DFT results

reaction Ni(acac)2* → Ni(CH3C(O)CC(CH3)O)(acac)* + H* on Al/Ni-terminated NiAl(110) precovered with 12.2 Al per nm², 1.64 nm² cell, acac: acetylacetonate by optB88-vdW//rev-vdW-DF2 (remark: the same calculation in rev-vdW-DF2 missed its lab check on clean surfaces' barriers; an adsorbed state may be short-lived) → forward activation barrier from the adsorbed reactant 1.35 eV
reaction Ti(CH3CH(CH3)O)2(NH2)* → Ti(CH3CH(CH3)O)(NH2)* + CH3CH(CH3)O* on N/Ti-terminated TiN(100) by r2SCAN+rVV10//rev-vdW-DF2 (remark: the same calculation in rev-vdW-DF2 missed its lab check) → forward activation barrier from the adsorbed reactant 1.46 eV
loss of the N(CH3)2 ligand from Al(N(CH3)2)(C2H5)2* to form Al(C2H5)2* and N(CH3)2* on the Al-terminated (110) surface of Al3Ta by RPBE//rev-vdW-DF2 → forward activation barrier from the adsorbed reactant 0.70 eV, E_TS relative to the gas-phase reactant 0.15 eV
Ir(C2H4)(acac)* → Ir(C2H4)* + acac* on Ir(211), acac: acetylacetonate by optB88-vdW//rev-vdW-DF2 (remark: the same calculation in rev-vdW-DF2 missed its lab check) → forward activation barrier from the adsorbed reactant 0.38 eV
reaction N2H4* → NH2NH* + H* on Ru(0001) precovered with 0.6 cymene per nm², 1.59 nm² cell, cymene: p-cymene by rev-vdW-DF2 (remark: this method missed its lab check on clean surfaces' barriers) → forward activation barrier from the adsorbed reactant 0.85 eV, activation barrier for the back reaction starting from separately adsorbed products 1.63 eV
AlClI(ads) → AlI(ads) + Cl(ads) on RhAl(110) with mixed Al/Rh termination by RPBE//rev-vdW-DF2 (remark: a pose with a barely broken bond is lower; a lower path, on which other bonds change too, may exist) → forward activation barrier from the adsorbed reactant 0.58 eV
B–Cl bond cleavage in adsorbed BCl on W(110), leaving B* and Cl* by RPBE//rev-vdW-DF2 → forward activation barrier from the adsorbed reactant 0.70 eV
TaCl* → Ta* + Cl* on Si-terminated TaSi2(10-12) by rev-vdW-DF2 (remark: this method missed its lab check) → forward activation barrier from the adsorbed reactant 1.61 eV
reaction Al(Me-amd)(CH3)2* → Al(Me-amd)(CH3)* + CH3* on Co(0001), Me-amd: N,N'-dimethylacetamidinate by RPBE//rev-vdW-DF2 (remark: an earlier saddle may be higher; only an estimate, as no saddle converged; the reactant is unbound in this method, so this means little) → forward activation barrier from the adsorbed reactant 0.95 eV
surface reaction HCOO_ads → CO2_ads + H_ads on single-crystal Rh(211) by optB88-vdW//rev-vdW-DF2 (remark: the same calculation in rev-vdW-DF2 missed its lab check) → forward activation barrier from the adsorbed reactant 1.18 eV
Mo(CH3)F4(ads) → MoF4(ads) + CH3(ads) on Mo(110) by r2SCAN+rVV10//rev-vdW-DF2 (remark: the same calculation in rev-vdW-DF2 missed its lab check) → forward activation barrier from the adsorbed reactant 0.62 eV
reaction AlH(Cp)* → AlH* + (Cp)* on Al-terminated Al3Ti(110) by optB88-vdW//rev-vdW-DF2 (remark: the same calculation in rev-vdW-DF2 missed its lab check; the saddle has no imaginary mode on a rigid slab) → forward activation barrier from the adsorbed reactant 0.60 eV
formation of SiI2* and iPr-amd* from SiI2N(C(CH3)(NCH(CH3)2))(CH(CH3)2)* on the NiSi(111) surface terminated by Ni and Si atoms, iPr-amd: N,N'-diisopropylacetamidinate by r2SCAN+rVV10//rev-vdW-DF2 (remark: the same calculation in rev-vdW-DF2 missed its lab check; close to its periodic image, so may depend on the cell's size; further bonds break past the saddle) → forward activation barrier from the adsorbed reactant 0.99 eV
H loss from CH2C(CH)CH2* to give CH2C(C)CH2* and H* on the N-terminated (10-11) facet of epsilon-TaN by rev-vdW-DF2 (remark: this method missed its lab check) → forward activation barrier from the adsorbed reactant 0.80 eV
reaction of adsorbed MoO(NH3)Cl3 to form adsorbed MoO(HCl)(NH2)Cl2 at the molybdenum/nitrogen-terminated (001) face of beta-phase Mo2N by RPBE//rev-vdW-DF2 → forward activation barrier from the adsorbed reactant 1.37 eV
CH3N(C)CH(ads) → CH3NC(ads) + CH(ads) on Ni(111) by optB88-vdW//rev-vdW-DF2 (remark: the same calculation in rev-vdW-DF2 missed its lab check) → forward activation barrier from the adsorbed reactant 0.42 eV
surface reaction SiH2Cl_ads → SiHCl_ads + H_ads on single-crystal Cu(111) by r2SCAN+rVV10//rev-vdW-DF2 (remark: the same calculation in rev-vdW-DF2 missed its lab check) → forward activation barrier from the adsorbed reactant 0.33 eV
CHNH(ads) → HCN(ads) + H(ads) on Ti5Si3(0001) with mixed Si/Ti termination by optB88-vdW//rev-vdW-DF2 (remark: the same calculation in rev-vdW-DF2 missed its lab check; the program warned about an electronic state) → forward activation barrier from the adsorbed reactant 0.80 eV
Hf(NH)I2(ads) → HfNI2(ads) + H(ads) on HfN(100) with mixed Hf/N termination by r2SCAN+rVV10//rev-vdW-DF2 (remark: the same calculation in rev-vdW-DF2 missed its lab check; the program warned about an electronic state; the barrier may be too low, as DFT didn't follow the whole path) → forward activation barrier from the adsorbed reactant 1.00 eV
SiF3I(ads) → SiF3(ads) + I(ads) on Ni-terminated δ-Ni2Si(100) (axes b < a < c) by r2SCAN+rVV10//rev-vdW-DF2 (remark: the same calculation in rev-vdW-DF2 missed its lab check; DFT didn't follow the whole path) → forward activation barrier from the adsorbed reactant 0.26 eV, E_TS relative to the gas-phase reactant -0.70 eV
elementary step TiI4* → TiI3* + I* on the Si termination of C54-TiSi2(111) at 8.8 nm⁻² Si precoverage, 1.36 nm² of surface per periodic cell by r2SCAN+rVV10//rev-vdW-DF2 (remark: the same calculation in rev-vdW-DF2 missed its lab check on clean surfaces' barriers) → forward activation barrier from the adsorbed reactant 0.13 eV, E_TS relative to the gas-phase reactant -0.79 eV
CH2NH2(ads) → CH2NH(ads) + H(ads) on Al3Sc(111) with mixed Al/Sc termination by RPBE//rev-vdW-DF2 → forward activation barrier from the adsorbed reactant 1.25 eV
Rh(CH2CHCH2)_ad → Rh(CH2CCH2)_ad + H_ad on RhSi(011) (MnP-type, Si-terminated, axes b < a < c) by r2SCAN+rVV10//rev-vdW-DF2 (remark: the same calculation in rev-vdW-DF2 missed its lab check; the barrier may be too low, as DFT didn't follow the whole path) → forward activation barrier from the adsorbed reactant 1.61 eV
reaction Ir(Me-amd)* → Ir* + Me-amd* on Al/Ir-terminated IrAl(110), Me-amd: N,N'-dimethylacetamidinate by RPBE//rev-vdW-DF2 → forward activation barrier from the adsorbed reactant 1.04 eV
the reaction RuCl(CO)* → RuCl* + CO* on Al-terminated RuAl(100) by RPBE//rev-vdW-DF2 → forward activation barrier from the adsorbed reactant 1.66 eV
reaction Co(CH3NC(CH3)NCH2)(Me-amd)* → Co(Me-amd)* + CH3NC(CH3)NCH2* on Al/Co-terminated CoAl(110), Me-amd: N,N'-dimethylacetamidinate by r2SCAN+rVV10//rev-vdW-DF2 (remark: the same calculation in rev-vdW-DF2 missed its lab check; the energy of spin polarization is rev-vdW-DF2's; may be too high, as its change with spin is borrowed; only an estimate, as no saddle converged; the slab's lower magnetic state isn't used) → forward activation barrier from the adsorbed reactant 0.61 eV
the reaction SiHF2* → SiF2* + H* on Si-terminated NiSi2(111) by optB88-vdW//rev-vdW-DF2 (remark: the same calculation in rev-vdW-DF2 missed its lab check) → forward activation barrier from the adsorbed reactant 0.94 eV
the reaction SiCl2OC(CH3)(CHC(CH3)(O))* → acac* + SiCl2* on Si-terminated PtSi(011) (axes b < a < c), acac: acetylacetonate by r2SCAN+rVV10//rev-vdW-DF2 (remark: the same calculation in rev-vdW-DF2 missed its lab check; the barrier may be far too high, as the path may not begin at the reactant's lowest pose) → forward activation barrier from the adsorbed reactant 1.89 eV
cyclo[CH(SiCl)CHCHCHCH]* -> (Cp)* + SiCl* on Si-terminated NbSi2(10-12) by rev-vdW-DF2 (remark: this method missed its lab check; the barrier may be too low, as DFT didn't follow the whole path) → forward activation barrier from the adsorbed reactant 0.52 eV
PH3(a) → PH2(a) + H(a) on the Al-terminated (001) face of θ-CuAl2 by r2SCAN+rVV10//rev-vdW-DF2 (remark: the same calculation in rev-vdW-DF2 missed its lab check) → forward activation barrier from the adsorbed reactant 0.68 eV, E_TS relative to the gas-phase reactant 0.10 eV
dissociation of adsorbed CH3CH2CH3 into CH3CH2CH2* and H* on Si-terminated t-WSi2(112) (tetragonal) by RPBE//rev-vdW-DF2 (remark: the reactant is unbound in this method, so this means little) → forward activation barrier from the adsorbed reactant 1.62 eV
CH2CN* → CH2* + CN* on Co/Si-terminated CoSi(100) by RPBE//rev-vdW-DF2 → forward activation barrier from the adsorbed reactant 0.95 eV